hydrogen at an interstitial site near the junction of orthorhombic-phase Hf₀.₅Zr₀.₅O₂(100) and amorphous SiO₂, 2.8 Å into the amorphous SiO2 from interface 2, bonded to 1 O at charge +1, bonded to 1 Si + 1 Zr at charge -1 / r²SCAN (remark: one site in one model; its depth differs with its charge; the same calculation in HSE06 missed its lab check) / (+1/-1) charge transition level above the VBM of orthorhombic Hf₀.₅Zr₀.₅O₂ 2.89 eV